Computed values

amorphous Al43Si38Zr10B9 oxynitride with 16% N
functional: r2SCAN+rVV10
remark: a learned potential made the glass
phonon heat capacity C$_v$(500 K) in the harmonic approximation: 0.909 J/(g K)
phonon heat capacity C$_v$(600 K) in the harmonic approximation: 0.965 J/(g K)

39.9La$_2$O$_3$–60.1HfO$_2$ glass (mol%)
functional: r2SCAN+rVV10
remark: a learned potential made the glass
phonon heat capacity C$_v$(100 K) in the harmonic approximation: 0.144 J/(g K)
phonon heat capacity C$_v$(150 K) in the harmonic approximation: 0.205 J/(g K)
phonon heat capacity C$_v$(200 K) in the harmonic approximation: 0.249 J/(g K)
phonon heat capacity C$_v$(250 K) in the harmonic approximation: 0.279 J/(g K)
phonon heat capacity C$_v$(300 K) in the harmonic approximation: 0.300 J/(g K)
phonon heat capacity C$_v$(400 K) in the harmonic approximation: 0.326 J/(g K)

amorphous Ti85Sc10Zr5 oxide
functional: r2SCAN+rVV10
remark: a learned potential made the glass
phonon heat capacity C$_v$(100 K) in the harmonic approximation: 0.233 J/(g K)
phonon heat capacity C$_v$(150 K) in the harmonic approximation: 0.384 J/(g K)
phonon heat capacity C$_v$(200 K) in the harmonic approximation: 0.505 J/(g K)
phonon heat capacity C$_v$(250 K) in the harmonic approximation: 0.597 J/(g K)
phonon heat capacity C$_v$(300 K) in the harmonic approximation: 0.664 J/(g K)
phonon heat capacity C$_v$(400 K) in the harmonic approximation: 0.750 J/(g K)

72.4In$_2$O$_3$-27.6ZnO glass (mol%)
functional: r2SCAN+rVV10
remark: a learned potential made the glass
phonon heat capacity C$_v$(500 K) in the harmonic approximation: 0.426 J/(g K)
phonon heat capacity C$_v$(600 K) in the harmonic approximation: 0.437 J/(g K)